Q: What does r2SCAN+rVV10 give for C$_{20}$H$_{8}$Br$_{2}$O$_{2}$ (space group P2$_{1}$/c)?
A: The magnitude of e²qQ/h at the Br site is 550 MHz and the highest NQR transition frequency for Br is 275 MHz.

Q: What does r2SCAN+U give for SrLaMnFeO6 (space group Cm)?
A: The magnitude of e²qQ/h at the La site is 23.9 MHz, the highest NQR transition frequency for La is 4.86 MHz, the manganese electric field gradient (V$_{zz}$) is 0.132 ×10²¹ V/m², the asymmetry parameter of the electric field gradient at Mn is 0.46, the magnitude of e²qQ/h at the Mn site is 1.06 MHz and the highest NQR transition frequency for Mn is 0.305 MHz.

Q: What does r2SCAN+U give for CsRb$_{2}$PuF$_{6}$ (space group P2$_{1}$/c)?
A: The magnitude of e²qQ/h at the Rb site is 12.4 MHz and the highest NQR transition frequency for Rb is 7.12 MHz.

Q: What does r2SCAN+rVV10 give for K2MgHfTe4 (space group P2/m)?
A: The magnitude of e²qQ/h at the Hf site is 775 MHz and the highest NQR transition frequency for Hf is 164 MHz.

Task: estimate the r2SCAN result for Ba$_{2}$RhPtGa$_{6}$ (space group R-3m).
Answer: magnitude of e²qQ/h at the Ga site 40.1 MHz and highest NQR transition frequency for Ga 21.1 MHz

Task: estimate the r2SCAN+U result for Rb$_{2}$GaPuBr$_{6}$ (space group P2$_{1}$/c).
Answer: magnitude of e²qQ/h at the Ga site 2.00 MHz and highest NQR transition frequency for Ga 1.13 MHz

Q: What does r2SCAN give for CaLa$_{2}$Cu$_{2}$O$_{7}$ (space group I4/mmm)?
A: The magnitude of e²qQ/h at the La site is 61.6 MHz, the highest NQR transition frequency for La is 13.2 MHz, the copper electric field gradient (V$_{zz}$) is 2.33 ×10²¹ V/m², the asymmetry parameter of the electric field gradient at Cu is 0.02, the magnitude of e²qQ/h at the Cu site is 12.4 MHz and the highest NQR transition frequency for Cu is 6.19 MHz.

Q: What does r2SCAN give for BaAgZnGa$_{2}$ (space group I-4m2)?
A: The magnitude of e²qQ/h at the Ga site is 8.86 MHz and the highest NQR transition frequency for Ga is 4.46 MHz.

Q: What does r2SCAN give for Ba$_{3}$Ni(CN)$_{3}$ (space group P6$_{3}$/m)?
A: The magnitude of e²qQ/h at the N site is 2.35 MHz and the highest NQR transition frequency for N is 2.21 MHz.

Q: What does r2SCAN+U give for ScWMoO$_{6}$ (space group P-31c)?
A: The magnitude of e²qQ/h at the O site is 2.48 MHz and the highest NQR transition frequency for O is 0.694 MHz.

Q: What does r2SCAN give for Hf$_{2}$Zn$_{2}$Al (space group Cmmm)?
A: The magnitude of e²qQ/h at the Zn site is 11.4 MHz, the highest NQR transition frequency for Zn is 3.26 MHz, the aluminum electric field gradient (V$_{zz}$) is -1.88 ×10²¹ V/m², the asymmetry parameter of the electric field gradient at Al is 0.80, the magnitude of e²qQ/h at the Al site is 6.67 MHz and the highest NQR transition frequency for Al is 1.82 MHz.

Q: What does r2SCAN give for ZrTa$_{2}$Ga (space group Cmcm)?
A: The magnitude of e²qQ/h at the Ga site is 21.3 MHz and the highest NQR transition frequency for Ga is 10.9 MHz.

Q: What does r2SCAN+rVV10 give for BaAg2SnSe2S2 (space group C2)?
A: The magnitude of e²qQ/h at the S site is 18.9 MHz and the highest NQR transition frequency for S is 10.4 MHz.

Task: estimate the r2SCAN result for SrLaPd$_{2}$In$_{4}$ (space group Amm2).
Answer: magnitude of e²qQ/h at the La site 49.7 MHz and highest NQR transition frequency for La 10.6 MHz

Q: What does r2SCAN+U give for RbNa2TiF6 (space group Pnnm)?
A: The magnitude of e²qQ/h at the Na site is 2.61 MHz, the highest NQR transition frequency for Na is 1.47 MHz, the titanium electric field gradient (V$_{zz}$) is 9.65 ×10²¹ V/m², the asymmetry parameter of the electric field gradient at Ti is 0.19, the magnitude of e²qQ/h at the Ti site is 57.7 MHz and the highest NQR transition frequency for Ti is 12.3 MHz.

Q: What does r2SCAN give for Mg2IrIn (space group P63/mmc)?
A: The magnitude of e²qQ/h at the In site is 584 MHz and the highest NQR transition frequency for In is 97.4 MHz.

Task: estimate the r2SCAN result for LaMgNiIn$_{3}$ (space group Pmma).
Answer: magnitude of e²qQ/h at the Mg site 10.0 MHz, highest NQR transition frequency for Mg 3.01 MHz, nickel electric field gradient (V$_{zz}$) -0.97 ×10²¹ V/m², asymmetry parameter of the electric field gradient at Ni 0.01, magnitude of e²qQ/h at the Ni site 3.79 MHz and highest NQR transition frequency for Ni 1.90 MHz

Task: estimate the r2SCAN+rVV10 result for BiAlSCl$_{4}$ (space group I-4).
Answer: magnitude of e²qQ/h at the Al site 4.16 MHz, highest NQR transition frequency for Al 1.10 MHz, sulfur electric field gradient (V$_{zz}$) -3.52 ×10²¹ V/m², asymmetry parameter of the electric field gradient at S 0.95, magnitude of e²qQ/h at the S site 5.90 MHz and highest NQR transition frequency for S 3.36 MHz

Task: estimate the r2SCAN result for LaPd2Al10 (space group Fmmm).
Answer: magnitude of e²qQ/h at the Pd site 114 MHz and highest NQR transition frequency for Pd 34.3 MHz

Task: estimate the r2SCAN result for scandium oxide fluoride (ScOF) (space group Pnma).
Answer: magnitude of e²qQ/h at the O site 0.315 MHz, highest NQR transition frequency for O 0.093 MHz, fluorine electric field gradient (V$_{zz}$) -2.37 ×10²¹ V/m² and asymmetry parameter of the electric field gradient at F 0.11

Task: estimate the r2SCAN+rVV10 result for RbNaHfCl$_{6}$ (space group P-31c).
Answer: magnitude of e²qQ/h at the Na site 0.562 MHz, highest NQR transition frequency for Na 0.281 MHz, hafnium electric field gradient (V$_{zz}$) -1.48 ×10²¹ V/m², asymmetry parameter of the electric field gradient at Hf 0.00, magnitude of e²qQ/h at the Hf site 120 MHz and highest NQR transition frequency for Hf 25.8 MHz

Q: What does r2SCAN+rVV10 give for HfCuBi (space group I4/mmm)?
A: The magnitude of e²qQ/h at the Cu site is 5.07 MHz, the highest NQR transition frequency for Cu is 2.53 MHz, the bismuth electric field gradient (V$_{zz}$) is -51.0 ×10²¹ V/m², the asymmetry parameter of the electric field gradient at Bi is 0.00, the magnitude of e²qQ/h at the Bi site is 520 MHz and the highest NQR transition frequency for Bi is 86.7 MHz.

Task: estimate the r2SCAN result for La$_{5}$CoAl$_{2}$ (space group Pbam).
Answer: magnitude of e²qQ/h at the Al site 2.67 MHz and highest NQR transition frequency for Al 0.787 MHz

Q: What does r2SCAN+rVV10 give for RbGeBrF$_{2}$ (space group P2$_{1}$/m)?
A: The magnitude of e²qQ/h at the Ge site is 82.8 MHz, the highest NQR transition frequency for Ge is 13.7 MHz, the bromine electric field gradient (V$_{zz}$) is 22.2 ×10²¹ V/m², the asymmetry parameter of the electric field gradient at Br is 0.02, the magnitude of e²qQ/h at the Br site is 166 MHz and the highest NQR transition frequency for Br is 82.8 MHz.